Simulation summary

Q: What does PET-OMat-S (machine-learned potential) give for TaRh2Al5 (I4/mmm)?
A: The Hill-averaged shear modulus G$_H$ is 78.50 GPa, the VRH Young's modulus is 198.9 GPa, the elastic constant C$_{11}$ is 229.5 GPa, the elastic constant C$_{12}$ is 105.1 GPa, the elastic constant C$_{13}$ is 103.7 GPa and the elastic constant C$_{33}$ is 200.0 GPa.

Task: estimate the PET-MAD-S 1.6 (machine-learned potential) result for Y$_4$Ag$_3$Cd (No. 123).
Answer: Hill-averaged shear modulus G$_H$ 28.72 GPa, VRH Young's modulus 75.05 GPa, elastic constant C$_{11}$ 92.82 GPa, elastic constant C$_{12}$ 50.43 GPa, elastic constant C$_{13}$ 50.89 GPa and elastic constant C$_{33}$ 92.41 GPa

Q: What does DFT-PBEsol give for ScGaWO6 (P-31c)?
A: The Hill-averaged shear modulus G$_H$ is 80.47 GPa, the VRH Young's modulus is 209.7 GPa, the elastic constant C$_{11}$ is 323.4 GPa, the elastic constant C$_{12}$ is 155.1 GPa and the elastic constant C$_{13}$ is 118.1 GPa.

Task: estimate the PET-OMAD-S (machine-learned potential) result for Sc$_6$PtSe$_2$ (No. 189).
Answer: Hill-averaged shear modulus G$_H$ 38.88 GPa, VRH Young's modulus 100.2 GPa, elastic constant C$_{11}$ 124.3 GPa, elastic constant C$_{12}$ 67.77 GPa, elastic constant C$_{13}$ 56.68 GPa and elastic constant C$_{33}$ 104.9 GPa

Task: estimate the SevenNet-l3i5 (machine-learned potential) result for WNbPt$_2$ (No. 65).
Answer: Hill-averaged shear modulus G$_H$ 62.27 GPa, VRH Young's modulus 173.3 GPa, polycrystalline Poisson's ratio ν (Hill average) 0.392, polycrystalline longitudinal sound velocity 4.489 km s⁻¹, transverse elastic wave velocity in the polycrystal 1.893 km s⁻¹ and elastic-constant Debye temperature T$_D$ 253.3 K

Task: estimate the MACE-MPA-0 (machine-learned potential) result for Zr$_3$Bi$_2$Sb (No. 63).
Answer: Hill-averaged shear modulus G$_H$ 55.36 GPa, VRH Young's modulus 135.3 GPa, polycrystalline Poisson's ratio ν (Hill average) 0.222, polycrystalline longitudinal sound velocity 4.131 km s⁻¹, transverse elastic wave velocity in the polycrystal 2.470 km s⁻¹ and elastic-constant Debye temperature T$_D$ 279.0 K

Task: estimate the EAM (force field) result for Zr2FeCo2 (Immm).
Answer: Hill-averaged shear modulus G$_H$ 61.54 GPa, VRH Young's modulus 165.7 GPa, polycrystalline Poisson's ratio ν (Hill average) 0.346, polycrystalline longitudinal sound velocity 5.730 km s⁻¹, transverse elastic wave velocity in the polycrystal 2.781 km s⁻¹ and elastic-constant Debye temperature T$_D$ 378.4 K

Q: What does MACE-MPA-0 (machine-learned potential) give for TiNb$_3$Co$_7$Cu (No. 160)?
A: The Hill-averaged shear modulus G$_H$ is 68.67 GPa, the VRH Young's modulus is 185.7 GPa, the elastic constant C$_{11}$ is 318.2 GPa, the elastic constant C$_{12}$ is 168.6 GPa, the elastic constant C$_{13}$ is 151.9 GPa and the elastic constant C$_{33}$ is 300.6 GPa.

Task: estimate the PET-MAD-S 1.6 (machine-learned potential) result for Y$_4$Cu$_4$Se$_3$STe$_4$ (No. 6).
Answer: Hill-averaged shear modulus G$_H$ 12.48 GPa, VRH Young's modulus 32.90 GPa, polycrystalline Poisson's ratio ν (Hill average) 0.318, polycrystalline longitudinal sound velocity 2.919 km s⁻¹, transverse elastic wave velocity in the polycrystal 1.508 km s⁻¹ and elastic-constant Debye temperature T$_D$ 169.1 K

Q: What does SevenNet-l3i5 (machine-learned potential) give for Cd2Sn3O8 (C2/m)?
A: The Hill-averaged shear modulus G$_H$ is 32.46 GPa, the VRH Young's modulus is 87.87 GPa, the polycrystalline Poisson's ratio ν (Hill average) is 0.353, the polycrystalline longitudinal sound velocity is 4.748 km s⁻¹, the transverse elastic wave velocity in the polycrystal is 2.261 km s⁻¹ and the elastic-constant Debye temperature T$_D$ is 312.2 K.

Task: estimate the DFT-r2SCAN result for Ta$_2$FeSi$_2$ (No. 127).
Answer: Hill-averaged shear modulus G$_H$ 129.2 GPa, VRH Young's modulus 326.5 GPa, elastic constant C$_{11}$ 374.8 GPa, elastic constant C$_{12}$ 180.5 GPa, elastic constant C$_{13}$ 150.2 GPa and elastic constant C$_{33}$ 362.8 GPa

Q: What does PET-MAD-S 1.6 (machine-learned potential) give for InGaAlSb$_3$ (No. 107)?
A: The Hill-averaged shear modulus G$_H$ is 26.17 GPa, the VRH Young's modulus is 67.48 GPa, the elastic constant C$_{11}$ is 96.07 GPa, the elastic constant C$_{12}$ is 62.39 GPa, the elastic constant C$_{13}$ is 23.32 GPa and the elastic constant C$_{33}$ is 82.33 GPa.

Task: estimate the PET-OMat-S (machine-learned potential) result for FeCoNi3 (Imm2).
Answer: Hill-averaged shear modulus G$_H$ 88.45 GPa, VRH Young's modulus 228.8 GPa, polycrystalline Poisson's ratio ν (Hill average) 0.293, polycrystalline longitudinal sound velocity 5.863 km s⁻¹, transverse elastic wave velocity in the polycrystal 3.170 km s⁻¹ and elastic-constant Debye temperature T$_D$ 474.0 K

Q: What does MACE-MPA-0 (machine-learned potential) give for NaPuCO5 (P63/mmc)?
A: The Hill-averaged shear modulus G$_H$ is 13.71 GPa, the VRH Young's modulus is 36.77 GPa, the elastic constant C$_{11}$ is 90.44 GPa, the elastic constant C$_{12}$ is 64.45 GPa, the elastic constant C$_{13}$ is 11.32 GPa and the elastic constant C$_{33}$ is 42.83 GPa.

Task: estimate the MACE-MPA-0 (machine-learned potential) result for Y$_2$S$_3$ (diyttrium trisulfide) (No. 11) (at the lattice parameters of Bi$_2$S$_3$).
Answer: Hill-averaged shear modulus G$_H$ 16.91 GPa, VRH Young's modulus 37.82 GPa, polycrystalline Poisson's ratio ν (Hill average) 0.118, polycrystalline longitudinal sound velocity 3.600 km s⁻¹, transverse elastic wave velocity in the polycrystal 2.369 km s⁻¹ and elastic-constant Debye temperature T$_D$ 248.0 K

Task: estimate the MACE-MPA-0 (machine-learned potential) result for ordered Hf$_{0.75}$Ti$_{0.25}$P (No. 13).
Answer: Hill-averaged shear modulus G$_H$ 77.69 GPa, VRH Young's modulus 194.2 GPa, energy difference ΔE with respect to the P$\bar{6}$m2 phase 26.20 meV atom⁻¹, polycrystalline Poisson's ratio ν (Hill average) 0.250, polycrystalline longitudinal sound velocity 5.202 km s⁻¹ and transverse elastic wave velocity in the polycrystal 3.005 km s⁻¹